Relaxed structures from a DFT study of the reaction MoI4* + H* → MoI3* + HI* on Si-terminated Mo3Si(110) precovered with 14.8 H per nm²

They can include metastable forms and reference structures, such as a clean host or a free molecule. Learned potentials proposed many of the starting structures, and made any amorphous part.

A slab (H20Mo48Si24), relaxed in rev-vdW-DF2 with the first 32 atoms held:
92
Lattice="11.9807 0 0 -3.9936 11.2955 0 0 0 25" pbc="T T F"
Si 5.99 0 6
Si 9.984 1.412 6
Si 1.997 2.824 6
Si 5.99 4.236 6
Si -1.997 5.648 6
Si 1.997 7.06 6
Si 5.99 8.472 6
Si -1.997 9.884 6
Mo 0.499 0.706 6.865
Mo 3.494 0.706 6.865
Mo -0.499 3.53 6.865
Mo 8.486 3.53 6.865
Mo 4.493 6.354 6.865
Mo 7.488 6.354 6.865
Mo 0.499 9.178 6.865
Mo 3.494 9.178 6.865
Mo 7.987 0.706 7.729
Mo 5.99 2.118 7.729
Mo 3.994 3.53 7.729
Mo 1.997 4.942 7.729
Mo 0 6.354 7.729
Mo -1.997 7.766 7.729
Mo 7.987 9.178 7.729
Mo 5.99 10.589 7.729
Mo 1.498 2.118 8.594
Mo 10.483 2.118 8.594
Mo 6.489 4.942 8.594
Mo 9.485 4.942 8.594
Mo 2.496 7.766 8.594
Mo 5.491 7.766 8.594
Mo -1.498 10.589 8.594
Mo 1.498 10.589 8.594
Si 11.975 0.01 9.445
Si 4.006 1.391 9.421
Si 8.003 2.792 9.443
Si -0.014 4.242 9.405
Si 4.008 5.642 9.405
Si 7.971 7.092 9.443
Si -0.012 8.493 9.421
Si 3.999 9.874 9.445
Mo 5.491 3.413 10.303
Mo 2.555 3.62 10.295
Mo 1.439 6.263 10.295
Mo -1.497 6.471 10.303
Mo 9.43 0.632 10.37
Mo 6.59 0.72 10.384
Mo -2.596 9.164 10.384
Mo 6.544 9.252 10.37
Mo 2.002 0.734 11.113
Mo 0.023 2.176 11.102
Mo 10.023 3.577 11.13
Mo 7.987 4.942 11.055
Mo 5.952 6.307 11.13
Mo 3.971 7.708 11.102
Mo 1.991 9.15 11.113
Mo 0 10.589 11.116
Mo 4.405 2.06 12.01
Mo -0.412 7.824 12.01
Mo 0.447 4.847 12.097
Mo 3.546 5.037 12.097
Mo 4.424 10.433 12.423
Mo 7.557 10.745 12.423
H 3.314 0.427 12.491
H 0.685 0.975 12.509
Mo 7.56 2.25 12.454
H 8.637 3.853 12.496
H 7.337 6.03 12.496
Mo 8.414 7.634 12.454
H 3.308 8.908 12.508
H 0.68 9.456 12.491
Si 9.954 1.43 12.653
Si 2.068 2.973 12.688
Si 5.801 4.143 12.709
Si -1.808 5.741 12.709
Si 1.926 6.91 12.689
Si 6.02 8.454 12.653
Si 6.056 0.141 12.866
Si -2.063 9.743 12.866
H 11.004 0.665 13.708
H 6.987 3.472 13.72
H 8.986 6.412 13.72
H 4.971 9.219 13.709
H 3.249 10.462 13.719
H -3.25 10.717 13.719
H 8.851 2.118 13.759
H 7.123 7.766 13.759
H 6.969 1.572 13.917
H 9.005 8.313 13.917
H 7.131 10.138 13.94
H 4.849 11.041 13.94
H -1.301 9.962 14.15
H 1.299 11.22 14.148
